Computed values

| compound | space group | system | method | remark | result |
|---|---|---|---|---|---|
| tetragonal Ir₂BaAs₂ | I4/mmm, #139 | - | PBEsol | - | V/N 21 Å³ per atom |
| orthorhombic Ti₃NbC₄ | Pmmm, #47 | - | r²SCAN | - | a 3.094 Å; b 4.365 Å; cell parameter along the c axis 6.179 Å; D_calc 5.662 g/cm^3; mean nearest-neighbor separation 2.172 Å |
| monoclinic RuGe₂ | C2/m, #12 | under 5 GPa | PBEsol | - | minimum optical phonon frequency ω_min at the Γ point (imaginary modes negative) 127.3 cm⁻¹ |
| 1T-HfS₂ | P3̄m1, #164 | under 1.5 GPa | LDA | - | V/N 20 Å³ per atom |
| monoclinic AsNS₂F₆ | C2/m, #12 | under 1 GPa | HISS | - | calculated lowest direct band-gap energy E_dir 3.532 eV |
| rhombohedral Cd₅SeTe₄ | R3m, #160 | - | PBEsol | - | minimum optical phonon frequency ω_min at the Γ point (imaginary modes negative) 20.92 cm⁻¹; lattice thermal conductivity at 300 K, averaged over x, y and z 4.399 W/m-K; lattice contribution to the thermal conductivity normal to the c axis at 300 K 4.445 W/m-K; κ_l,avg (300 K, no isotope scattering) 4.464 W/m-K |
| tetragonal Sn₂NiRuTa₂ | I4̄2d, #122 | - | r2SCAN+rVV10 | - | electron effective mass m* 0.65 m₀ |
| fluorite-type Sn₂Pt | - | under biaxial strain of -1.2% in the (110) plane | PBEsol | - | minimum optical phonon frequency ω_min at the Γ point (imaginary modes negative) 127.4 cm⁻¹ |
| rhombohedral Ni₃Pt | R3̄m, #166 | [11̄00], [0001] shear strain component = +1.5% | HISS | doubtful: the cell isn't fully relaxed | calculated band gap E_g 0.0 eV |
| tetragonal AlCuTiPt | P4₂/mmc, #131 | - | PBEsol | - | D_calc 9.928 g/cm^3; mean nearest-neighbor separation 2.635 Å; a 4.124 Å; cell parameter along the c axis 6.559 Å; average Ti-site bond length (12 nearest neighbors) 2.728 Å |
| tetragonal ZrYP₂ | P4/mmm, #123 | - | PBEsol | without LO-TO splitting | maximum zone-center phonon frequency (no LO-TO splitting) 369 cm⁻¹ |
| rhombohedral InAg₂NaCl₆ | R3, #146 | - | r²SCAN | - | minimum optical phonon frequency ω_min at the Γ point (imaginary modes negative) 39.21 cm⁻¹ |